Within DFT-HSE06, the (100) face of Rh2Mg2Si in P4/mbm (6.1 Å film) (remark: doubtful: it includes the strain energy of another functional's geometry) is found to have an E_surf of 1.95 J/m^2.
Within DFT-HSE06, the (010) face of PdFe3Mn2 in C2/m (5.3 Å film) (remark: doubtful: it includes the strain energy of another functional's geometry) is found to have an E_surf of 0.77 J/m^2.
Within AM05, Hf substituting for Zr in Zr2Mg3 in R-3m (1 in 14) is found to have an electronic density of states near the Fermi level (within about 0.4 eV) of 0.787 states/eV per atom.
Within DFT-HSE06, TaIrCuNi3 in R3m is found to have a longitudinal sound velocity v_l (polycrystalline) of 5.389 km s⁻¹, a transverse sound velocity v_t of the polycrystalline aggregate of 2.834 km s⁻¹ and a Debye temperature from elastic constants of 411.5 K.
TaSc4S2 in Cmcm was studied in DFT-PBEsol, where its formation energy equals -0.91 eV per atom.
Within DFT-PBEsol, the (10-10) face of NiAs-type NbS (8.5 Å film) is found to have a work function φ of 4.30 eV.
Nb2Co3Ag in Ama2 was studied in DFT-PBEsol, where its a-axis length equals 7.765 Å, its cell parameter along the b axis equals 8.275 Å and its c-axis length equals 5.075 Å.
Within DFT-HSE06, the (101) face of PdCo4Sc5 in P4/mmm (9.1 Å film) is found to have a computed bandgap of 0.00 eV.
Within BEEF-vdW, Co substituting for Rh in Ir2RhGa4 in I4/mmm (1 in 4) is found to have an electronic density of states near the Fermi level (within about 0.4 eV) of 0.451 states/eV per atom.
Within r2SCAN-L, a neutral Mg vacancy (site 2 of 2) in Mg3Au12In in P4/mmm (32-atom cell) is found to have an electronic density of states near the Fermi level (within about 0.4 eV) of 0.308 states/eV per atom.
The (110) surface of SrSc4Zn5 in P4/mmm (9.6 Å film) was studied in DFT-PBEsol, where its work function φ equals 3.51 eV.
TiTa5Ni2 in P-4m2 was studied in HSE12s, where its computed bandgap equals 0.00 eV.
Ta substituting for Pt in L12-ordered Pt3Co (1 in 24) was studied in r2SCAN+rVV10, where its electronic density of states near the Fermi level (within about 0.4 eV) equals 0.740 states/eV per atom, its degree of spin polarisation around E_F equals -26.06 % and its maximum site-projected spin moment equals 2.271 Bohr magnetons.
The (100) face of Ni5RhTi6 in C2/m (19.1 Å film) was studied in DFT-r2SCAN, where its electronic density of states near the Fermi level (within about 0.2 eV) equals 1.041 states/eV per atom.
Within HISS, the (11-20) face of GaPd2La in R-3m (13.1 Å film) is found to have a work function φ of 3.69 eV.
Within DFT-HSE06, the (110) face of MoZr5 in P4/mmm (7.0 Å film) is found to have a work function φ of 4.12 eV.
Mn3Si in Pmmn was studied in HISS, where its net magnetization equals 1.76 μB per atom.
Within DFT-PBEsol, the (010) face of Ru6Nb5Ta in Immm (10.3 Å film) is found to have an E_surf of 2.97 J/m^2.
Within vdW-DF2, a neutral Al antisite on the Zn site (9-fold site) in Al2Zn13 in R-3m (30-atom cell) is found to have an electronic density of states near the Fermi level (within about 0.4 eV) of 0.266 states/eV per atom.
In3Se2 in Fdd2 was studied in DFT (LDA) (remark: doubtful: it includes the strain energy of another functional's geometry), where its formation energy equals -0.32 eV per atom.
The (11-20) face of Sn2AgSb in R-3m (6.3 Å film) was studied in DFT (LDA) (remark: doubtful: the cell's symmetry or starting geometry may have kept it from a lower structure), where its work function φ equals 4.45 eV.
The (0001) face of Cu3Pt in P63/mmc (6.3 Å film) was studied in TM, where its electronic density of states near the Fermi level (within about 0.2 eV) equals 0.417 states/eV per atom.
In substituting for Al (site 1 of 6) in Al6Cu3Rh in P3m1 (1 in 18) was studied in DFT (LDA) (remark: doubtful: it includes the strain energy of another functional's geometry), where its ΔE_sub equals 0.59 eV.
Within DFT-HSE06, Ti4SrBa5O14 in Amm2 is found to have a formation energy referenced to the I4/mmm phases of Sr3Ti2O7 and Ba3Ti2O7 of 5.782 meV/atom.